Calculated properties

compound	symmetry	system	method	strain energy Es [meV atom⁻¹]	stress along the uniaxial loading direction (positive for tension) [GPa]
MoP	P-6m2, no. 187	uniaxial [11-20] strain of -1.5%	PET-OMAD-S (machine-learned potential)	2.100	-3.317